Simulation summary

- elpasolite Cs2NaYF6 (Fm-3m): r2SCAN ΔH$_f$ -3.60 eV/atom
- Ca$_2$Mn$_3$O$_8$ (C2/m, No. 12): r2SCAN+U ΔH$_f$ -2.43 eV/atom
- δ-lanthanum metaborate: r2SCAN ΔH$_f$ -2.98 eV/atom
- Sr$_3$MgSiN$_4$ (Pnna, No. 52): r2SCAN ΔH$_f$ -1.12 eV/atom
- Ba2LaSbO6 (R-3): r2SCAN ΔH$_f$ -2.86 eV/atom
- Sr$_2$CoO$_4$ (I4/mmm, No. 139): r2SCAN ΔH$_f$ -2.29 eV/atom
- LaMoO4 (P4/nbm): r2SCAN+U ΔH$_f$ -2.84 eV/atom
- LiPdAlF$_6$ (P$\bar{3}$1c, No. 163): r2SCAN ΔH$_f$ -2.90 eV/atom
- Ba2Cr3As2O2 (I4/mmm): r2SCAN ΔH$_f$ -1.51 eV/atom
- Ag$_7$In (Fm$\bar{3}$m, No. 225): r2SCAN ΔH$_f$ -0.03 eV/atom
- CaV$_2$O$_4$ (C222$_1$, No. 20): r2SCAN+U ΔH$_f$ -2.80 eV/atom
- NaPd$_3$O$_4$ (Pm$\bar{3}$n, No. 223): r2SCAN ΔH$_f$ -0.89 eV/atom
- YbPdAl$_2$ (Cmcm, No. 63): r2SCAN ΔH$_f$ -0.76 eV/atom
- NaTlO$_2$ (R$\bar{3}$m, No. 166): r2SCAN ΔH$_f$ -1.21 eV/atom
- silver aluminum selenide (P4$_2$/m, No. 84): r2SCAN+rVV10 ΔH$_f$ -0.61 eV/atom
- CsCrP$_2$S$_7$ (C2, No. 5): r2SCAN ΔH$_f$ -0.75 eV/atom
- Sr$_5$V$_3$O$_{12}$(O$_2$) (P6$_3$/m, No. 176): r2SCAN ΔH$_f$ -2.93 eV/atom
- IrPS (P213): r2SCAN ΔH$_f$ -0.87 eV/atom
- Cs2VS3 (Cmcm): r2SCAN+rVV10 ΔH$_f$ -1.41 eV/atom
- FeTiTe (F$\bar{4}$3m, No. 216): r2SCAN ΔH$_f$ -0.41 eV/atom
- ammonium trifluoroberyllate (P2$_1$/c, No. 14): r2SCAN+rVV10 ΔH$_f$ -1.84 eV/atom
- Ba$_3$Ru$_2$O$_9$ (R$\bar{3}$c, No. 167): r2SCAN ΔH$_f$ -2.04 eV/atom
- strontium gallate (P2$_1$/c, No. 14): r2SCAN ΔH$_f$ -2.46 eV/atom
- Hf$_2$AlN MAX phase: r2SCAN ΔH$_f$ -1.17 eV/atom
- NaCu$_3$Ru$_4$O$_{12}$ (Im$\bar{3}$, No. 204): r2SCAN ΔH$_f$ -1.13 eV/atom
- RbGd2CuS4 (Cmcm): r2SCAN ΔH$_f$ -1.89 eV/atom
- zinc hydroxyfluoride (Pnma, No. 62): r2SCAN ΔH$_f$ -1.79 eV/atom
- Ag$_3$NSeO$_3$ (R3c, No. 161): r2SCAN ΔH$_f$ -0.10 eV/atom
- Mg$_3$Si$_4$O$_{10}$(OH)$_2$ (P$\bar{1}$, No. 2): r2SCAN+rVV10 ΔH$_f$ -2.84 eV/atom [experiment: formation enthalpy -5897.4 kJ/mol (talc, 298 K, from the elements, adjusted for consistency with phase equilibria)]
- SrCa$_2$S$_3$ (P$\bar{3}$m1, No. 164): r2SCAN ΔH$_f$ -2.45 eV/atom
- aluminum phosphate (I$\bar{4}$, No. 82): r2SCAN ΔH$_f$ -2.85 eV/atom [experiment: AlPO4 (phase not stated): formation enthalpy -1733.8 kJ/mol (single crystal, 298 K)]
- Ba$_2$H$_3$I (P$\bar{3}$m1, No. 164): r2SCAN ΔH$_f$ -1.06 eV/atom